Simulation summary

Zr5Al3N in P63/mcm | r2SCAN | D_calc 5.53 g/cc | energy relative to the most stable decomposition products 52 meV per atom | cohesive energy E_c 5.69 eV atom⁻¹ | density of states at the Fermi level 0.62 per eV per atom
Cu7Si2 in P-3m1 | r2SCAN | D_calc 7.93 g/cc | energy relative to the most stable decomposition products 57 meV per atom | cohesive energy E_c 4.09 eV atom⁻¹ | density of states at the Fermi level 0.24 per eV per atom
LuGaGe2 in P4/mmm | r2SCAN | D_calc 8.64 g/cc | energy relative to the most stable decomposition products 105 meV per atom | cohesive energy E_c 4.09 eV atom⁻¹ | density of states at the Fermi level 0.35 per eV per atom
LaRu2Si2N in I4/mmm | r2SCAN | D_calc 7.10 g/cc | energy relative to the most stable decomposition products 5 meV per atom | cohesive energy E_c 6.14 eV atom⁻¹ | density of states at the Fermi level 0.22 per eV per atom
Ti4VSiSb2 in I4/mcm | r2SCAN+rVV10 | D_calc 6.37 g/cc | energy relative to the most stable decomposition products -12 meV per atom | cohesive energy E_c 5.05 eV atom⁻¹ | density of states at the Fermi level 0.80 per eV per atom
Ag8Al8TeS15 in C2 | r2SCAN | D_calc 4.04 g/cc | energy relative to the most stable decomposition products 16 meV per atom | cohesive energy E_c 3.94 eV atom⁻¹
G-phase Hf6Co7Al16 | r2SCAN | D_calc 7.50 g/cc | energy relative to the most stable decomposition products -9 meV per atom | cohesive energy E_c 4.97 eV atom⁻¹ | density of states at the Fermi level 0.56 per eV per atom
Be7NiAl8Si8N24 in P1 | r2SCAN | D_calc 3.39 g/cc | energy relative to the most stable decomposition products 60 meV per atom | cohesive energy E_c 5.78 eV atom⁻¹